Computed values

At the r²SCAN level, carbon substituting for oxygen near the interface of amorphous SiO2 on amorphous InGaZnO4 (1.7 Å into the a-InGaZnO4 from interface 1) (remark: one site in one model; one charge is only metastable; includes a wider rearrangement of the stack; an unsure charge correction; its depth differs with its charge; the same calculation in HSE06 missed its lab check) shows a +6/+5 CTL referenced to the VBM of amorphous InGaZnO4 of 2.94 eV.